Calculated properties

ordered Mg<sub>0.75</sub>Zn<sub>0.25</sub>O (Cmmm), Sb-for-Mg substitution (site 1 of 2), -1% (001) biaxial strain ({110} of the parent cubic lattice), 16.7% Sb-doped / PBEsol / a-axis lattice constant 5.911 angstrom / lattice parameter b 8.366 angstrom / c-axis length 3.297 angstrom / mean dopant–neighbour distance over the 6 closest atoms 2.319 angstrom / relative change in mean atomic volume 9.586 %
Ni<sub>2</sub>AlAs(010) (Pmc2<sub>1</sub>), 11.4 Å thick film / PBE / ⟨d<sub>NN</sub>⟩ 2.356 angstrom / geometric slab thickness excluding atomic radii 10.59 angstrom / minimum distance between any two atoms 2.270 angstrom
BiS2 (C2/m), (001) surface, 4.4 Å film / TPSS (remark: doubtful: it includes the strain energy of another functional's geometry) / γ<sub>surf</sub> 0.1 J/m^2
lead hafnium oxide(001) (Pnma), 8.7 Å thick film / PBEsol / γ<sub>surf</sub> 1.2 J/m^2
Sc2TiSiO7 (Cm) / RPBE (remark: doubtful: it includes the strain energy of another functional's geometry) / enthalpy of mixing ΔH<sub>mix</sub> from the C2/m end members Sc<sub>2</sub>Si<sub>2</sub>O<sub>7</sub> and Sc<sub>2</sub>Ti<sub>2</sub>O<sub>7</sub> 6.123 meV atom⁻¹
Au6AsPS6 (R3) / PBEsol / static k value 12
ordered CsBr<sub>0.5</sub>Cl<sub>0.5</sub> (Fm-3m) / PBE+D3(BJ) / bulk modulus B 16 GPa
NaAgCo<sub>2</sub>O<sub>4</sub>(010) (C2/m), 5.7 Å thick film / PET-MAD-S 1.6 (machine-learned potential) / γ<sub>surf</sub> 1.7 J/m^2